## W in Im-3m, F trapped at a vacancy
RPBE on rescaled r²SCAN geometries results
remark: not checked against measurements
log10 of the vacancy concentration per host atom required to trap 50% of the F at 100 °C: -56.2
log10 of the vacancy concentration per host atom required to trap 50% of the F at 400 °C: -31.7
log10 of the vacancy concentration per host atom required to trap 50% of the F at 800 °C: -20.3

## Al in Fm-3m, F–vacancy complex
r²SCAN+rVV10 on rescaled r²SCAN geometries results
remark: not checked against measurements
log10 of the vacancy concentration per host atom required to trap 50% of the F at 100 °C: -15.1
log10 of the vacancy concentration per host atom required to trap 50% of the F at 400 °C: -8.5
log10 of the vacancy concentration per host atom required to trap 50% of the F at 800 °C: -5.5

## RhAl in Pm-3m, F at a vacancy trap on the Al sublattice
r²SCAN results
remark: not checked against measurements
log10 of the vacancy concentration per host atom required to trap 50% of the F at 100 °C: -21.3
log10 of the vacancy concentration per host atom required to trap 50% of the F at 400 °C: -12.2
log10 of the vacancy concentration per host atom required to trap 50% of the F at 800 °C: -8.0

## TiSi2 in Cmcm, F at a vacancy trap on the Si sublattice, the lowest of the inequivalent Si sites
r²SCAN+rVV10 on rescaled r²SCAN geometries results
remark: not checked against measurements
log10 of the vacancy concentration per host atom required to trap 50% of the F at 100 °C: -33.5
log10 of the vacancy concentration per host atom required to trap 50% of the F at 400 °C: -18.8
log10 of the vacancy concentration per host atom required to trap 50% of the F at 800 °C: -12.0

## TiAl3 in I4/mmm, F at a vacancy trap on the Ti sublattice
RPBE on rescaled r²SCAN geometries results
remark: not checked against measurements
log10 of the vacancy concentration per host atom required to trap 50% of the F at 100 °C: -22.8
log10 of the vacancy concentration per host atom required to trap 50% of the F at 400 °C: -13.2
log10 of the vacancy concentration per host atom required to trap 50% of the F at 800 °C: -8.7

## Co in Fm-3m, F–vacancy complex, ferromagnetic
RPBE results
remark: not checked against measurements
log10 of the vacancy concentration per host atom required to trap 50% of the F at 100 °C: -32.9
log10 of the vacancy concentration per host atom required to trap 50% of the F at 400 °C: -18.9
log10 of the vacancy concentration per host atom required to trap 50% of the F at 800 °C: -12.4

## PtAl2 in Fm-3m, F at a vacancy trap on the Al sublattice
r²SCAN+rVV10 on rescaled r²SCAN geometries results
remark: not checked against measurements; a lower, broken-up form of the interstitial isn't counted
log10 of the vacancy concentration per host atom required to trap 50% of the F at 100 °C: -14.6
log10 of the vacancy concentration per host atom required to trap 50% of the F at 400 °C: -8.3
log10 of the vacancy concentration per host atom required to trap 50% of the F at 800 °C: -5.3

## Ru2Al3 in I4/mmm, F at a vacancy trap on the Al sublattice, the lowest of the inequivalent Al sites
RPBE on rescaled r²SCAN geometries results
remark: not checked against measurements
log10 of the vacancy concentration per host atom required to trap 50% of the F at 100 °C: -22.9
log10 of the vacancy concentration per host atom required to trap 50% of the F at 400 °C: -12.9
log10 of the vacancy concentration per host atom required to trap 50% of the F at 800 °C: -8.3

## NiSi in Pnma, F at a vacancy trap on the Si sublattice
RPBE on rescaled r²SCAN geometries results
remark: not checked against measurements
log10 of the vacancy concentration per host atom required to trap 50% of the F at 100 °C: -29.5
log10 of the vacancy concentration per host atom required to trap 50% of the F at 400 °C: -16.5
log10 of the vacancy concentration per host atom required to trap 50% of the F at 800 °C: -10.4

## IrO2 in P42/mnm, F at a vacancy trap on the Ir sublattice
r²SCAN+rVV10 on rescaled r²SCAN geometries results
remark: not checked against measurements
log10 of the vacancy concentration per host atom required to trap 50% of the F at 100 °C: -17.9
log10 of the vacancy concentration per host atom required to trap 50% of the F at 400 °C: -10.1
log10 of the vacancy concentration per host atom required to trap 50% of the F at 800 °C: -6.5

## Mo3Al in Pm-3n, F at a vacancy trap on the Al sublattice
r²SCAN results
remark: not checked against measurements
log10 of the vacancy concentration per host atom required to trap 50% of the F at 100 °C: -36.2
log10 of the vacancy concentration per host atom required to trap 50% of the F at 400 °C: -20.5
log10 of the vacancy concentration per host atom required to trap 50% of the F at 800 °C: -13.2

## CoAl in Pm-3m, F at a vacancy trap on the Al sublattice
r²SCAN+rVV10 on rescaled r²SCAN geometries results
remark: not checked against measurements; run without spin, though r2SCAN would give the crystal moments; run without spin, though it lies lower with spin
log10 of the vacancy concentration per host atom required to trap 50% of the F at 100 °C: -37.5
log10 of the vacancy concentration per host atom required to trap 50% of the F at 400 °C: -21.5
log10 of the vacancy concentration per host atom required to trap 50% of the F at 800 °C: -14.1

## TaN in P-6m2, F at a vacancy trap on the Ta sublattice
PBEsol on rescaled r²SCAN geometries results
remark: not checked against measurements
log10 of the vacancy concentration per host atom required to trap 50% of the F at 100 °C: -48.9
log10 of the vacancy concentration per host atom required to trap 50% of the F at 400 °C: -27.5
log10 of the vacancy concentration per host atom required to trap 50% of the F at 800 °C: -17.6

## Ru in P63/mmc, F–vacancy complex
RPBE on rescaled r²SCAN geometries results
remark: not checked against measurements
log10 of the vacancy concentration per host atom required to trap 50% of the F at 100 °C: -57.5
log10 of the vacancy concentration per host atom required to trap 50% of the F at 400 °C: -32.2
log10 of the vacancy concentration per host atom required to trap 50% of the F at 800 °C: -20.5

## TiAlN2 in I41/amd, F trapped at a vacancy of Al
r²SCAN+rVV10 on rescaled r²SCAN geometries results
remark: not checked against measurements; the lone vacancy reconstructs, with one Ti atom moved from its own site to a site of Al
log10 of the vacancy concentration per host atom required to trap 50% of the F at 100 °C: -19.4
log10 of the vacancy concentration per host atom required to trap 50% of the F at 400 °C: -10.8
log10 of the vacancy concentration per host atom required to trap 50% of the F at 800 °C: -6.8

## Ni3Si in Pm-3m, F at a vacancy trap on the Si sublattice
r²SCAN results
remark: not checked against measurements; it has a very soft mode at the vacancy, so its vibrations are rough
log10 of the vacancy concentration per host atom required to trap 50% of the F at 100 °C: -41.8
log10 of the vacancy concentration per host atom required to trap 50% of the F at 400 °C: -24.1
log10 of the vacancy concentration per host atom required to trap 50% of the F at 800 °C: -15.9

## WN in Pm-3m, F at a vacancy trap on the W sublattice
RPBE on rescaled r²SCAN geometries results
remark: not checked against measurements; the lowest interstitial has a host atom off its site, which may take a high barrier to reach; in the undisturbed crystal it would dissolve less, bind to vacancies much more strongly and perhaps move faster
log10 of the vacancy concentration per host atom required to trap 50% of the F at 100 °C: -45.9
log10 of the vacancy concentration per host atom required to trap 50% of the F at 400 °C: -25.7
log10 of the vacancy concentration per host atom required to trap 50% of the F at 800 °C: -16.4

## Ti in P63/mmc, F–vacancy complex
RPBE on rescaled r²SCAN geometries results
remark: not checked against measurements
log10 of the vacancy concentration per host atom required to trap 50% of the F at 100 °C: -9.8
log10 of the vacancy concentration per host atom required to trap 50% of the F at 400 °C: -5.8
log10 of the vacancy concentration per host atom required to trap 50% of the F at 800 °C: -4.0

## Mo3Si in Pm-3n, F trapped at a vacancy of Si
r²SCAN+rVV10 on rescaled r²SCAN geometries results
remark: not checked against measurements
log10 of the vacancy concentration per host atom required to trap 50% of the F at 100 °C: -44.8
log10 of the vacancy concentration per host atom required to trap 50% of the F at 400 °C: -25.2
log10 of the vacancy concentration per host atom required to trap 50% of the F at 800 °C: -16.1

## Al3Sc in Pm-3m, F at a vacancy trap on the Al sublattice
r²SCAN results
remark: not checked against measurements
log10 of the vacancy concentration per host atom required to trap 50% of the F at 100 °C: -17.0
log10 of the vacancy concentration per host atom required to trap 50% of the F at 400 °C: -9.6
log10 of the vacancy concentration per host atom required to trap 50% of the F at 800 °C: -6.2

## Ta in Im-3m, F trapped at a vacancy
RPBE on rescaled r²SCAN geometries results
remark: not checked against measurements
log10 of the vacancy concentration per host atom required to trap 50% of the F at 100 °C: -26.9
log10 of the vacancy concentration per host atom required to trap 50% of the F at 400 °C: -15.1
log10 of the vacancy concentration per host atom required to trap 50% of the F at 800 °C: -9.6

## Ni3Al in Pm-3m, F trapped at a vacancy of Al
RPBE on rescaled r²SCAN geometries results
remark: not checked against measurements; run without spin, though r2SCAN would give the crystal moments
log10 of the vacancy concentration per host atom required to trap 50% of the F at 100 °C: -35.5
log10 of the vacancy concentration per host atom required to trap 50% of the F at 400 °C: -20.8
log10 of the vacancy concentration per host atom required to trap 50% of the F at 800 °C: -13.9

## TaSi2 in P6222, F at a vacancy trap on the Ta sublattice
r²SCAN+rVV10 on rescaled r²SCAN geometries results
remark: not checked against measurements
log10 of the vacancy concentration per host atom required to trap 50% of the F at 100 °C: -33.6
log10 of the vacancy concentration per host atom required to trap 50% of the F at 400 °C: -19.0
log10 of the vacancy concentration per host atom required to trap 50% of the F at 800 °C: -12.2

## Ni2Si in Pnma, F at a vacancy trap on the Ni sublattice, the lowest of the inequivalent Ni sites
r²SCAN+rVV10 on rescaled r²SCAN geometries results
remark: not checked against measurements
log10 of the vacancy concentration per host atom required to trap 50% of the F at 100 °C: -27.5
log10 of the vacancy concentration per host atom required to trap 50% of the F at 400 °C: -15.4
log10 of the vacancy concentration per host atom required to trap 50% of the F at 800 °C: -9.8

## RuAl in Pm-3m, F at a vacancy trap on the Al sublattice
PBEsol on rescaled r²SCAN geometries results
remark: not checked against measurements; the lone vacancy reconstructs, with one Ru atom moved from its own site to a site of Al
log10 of the vacancy concentration per host atom required to trap 50% of the F at 100 °C: -43.7
log10 of the vacancy concentration per host atom required to trap 50% of the F at 400 °C: -24.4
log10 of the vacancy concentration per host atom required to trap 50% of the F at 800 °C: -15.4

## Ni in Fm-3m, F–vacancy complex, ferromagnetic
RPBE results
remark: not checked against measurements
log10 of the vacancy concentration per host atom required to trap 50% of the F at 100 °C: -34.9
log10 of the vacancy concentration per host atom required to trap 50% of the F at 400 °C: -20.2
log10 of the vacancy concentration per host atom required to trap 50% of the F at 800 °C: -13.4

## CuAl2 in I4/mcm, F trapped at a vacancy of Al
PBEsol on rescaled r²SCAN geometries results
remark: not checked against measurements
log10 of the vacancy concentration per host atom required to trap 50% of the F at 100 °C: -9.3
log10 of the vacancy concentration per host atom required to trap 50% of the F at 400 °C: -5.5
log10 of the vacancy concentration per host atom required to trap 50% of the F at 800 °C: -3.7

## NbAl3 in I4/mmm, F trapped at a vacancy of Al, the lowest of the inequivalent Al sites
r²SCAN results
remark: not checked against measurements
log10 of the vacancy concentration per host atom required to trap 50% of the F at 100 °C: -21.4
log10 of the vacancy concentration per host atom required to trap 50% of the F at 400 °C: -12.2
log10 of the vacancy concentration per host atom required to trap 50% of the F at 800 °C: -7.9

## AuAl2 in Fm-3m, F at a vacancy trap on the Au sublattice
r²SCAN results
remark: not checked against measurements
log10 of the vacancy concentration per host atom required to trap 50% of the F at 100 °C: -26.1
log10 of the vacancy concentration per host atom required to trap 50% of the F at 400 °C: -14.5
log10 of the vacancy concentration per host atom required to trap 50% of the F at 800 °C: -9.1

## ScAl in Pm-3m, F at a vacancy trap on the Al sublattice
r²SCAN results
remark: not checked against measurements
log10 of the vacancy concentration per host atom required to trap 50% of the F at 100 °C: -18.7
log10 of the vacancy concentration per host atom required to trap 50% of the F at 400 °C: -10.5
log10 of the vacancy concentration per host atom required to trap 50% of the F at 800 °C: -6.7

## Ta2N in P-31m, F at a vacancy trap on the Ta sublattice
r²SCAN+rVV10 on rescaled r²SCAN geometries results
remark: not checked against measurements
log10 of the vacancy concentration per host atom required to trap 50% of the F at 100 °C: -35.3
log10 of the vacancy concentration per host atom required to trap 50% of the F at 400 °C: -19.8
log10 of the vacancy concentration per host atom required to trap 50% of the F at 800 °C: -12.6

## Ti2N in P42/mnm, F at a vacancy trap on the N sublattice
PBEsol on rescaled r²SCAN geometries results
remark: not checked against measurements
log10 of the vacancy concentration per host atom required to trap 50% of the F at 100 °C: -12.6
log10 of the vacancy concentration per host atom required to trap 50% of the F at 400 °C: -6.9
log10 of the vacancy concentration per host atom required to trap 50% of the F at 800 °C: -4.2